DFT results

PBEsol gives tetragonal ZnPbSe2 (P4/mmm) an atomic volume of 23.8 Å3/atom.

r2SCAN gives the S_As defect in NaCl-type InAs (1 out of 16) a unit cell dimension a of 5.677 Å, a doped-site bond distance d_avg, averaged over the 6 nearest neighbours of 2.830 Å and a change in average atomic volume of -0.378 %.

PBEsol gives the monoclinic InGa5N6 (100) surface (C2) (9.7 Å thick layer) a surface energy γ of 1.83 J/m^2.

HSE06 predicts that a neutral V-on-Ti antisite in Ti2VC (P63/mmc) (32-atom cell, from the pure elements) (remark: doubtful: it includes the strain energy of another functional's geometry) has an energy of formation of -0.36 eV.

WC gives cubic ScAuZnIn (F-43m) a theoretical E_g of 0.00 eV.

r2SCAN+rVV10 predicts that monoclinic Sn3Ge4Si5 (Pm) has a theoretical ε(lowest unoccupied) − ε(highest occupied) of 0.015 eV.

r2SCAN predicts that the Al_Mn defect in tetragonal Na2MnSnSe4 (I-4) (1 out of 4) has a unit cell dimension a of 6.827 Å, a c-axis lattice parameter of 9.823 Å, a doped-site bond distance d_avg, averaged over the 4 nearest neighbours of 2.387 Å and a change in average atomic volume of -1.895 %.

LDA gives the rhombohedral KZn4P3 (11-20) surface (R-3m) (8.0 Å thick layer) an ionisation energy of 4.38 eV.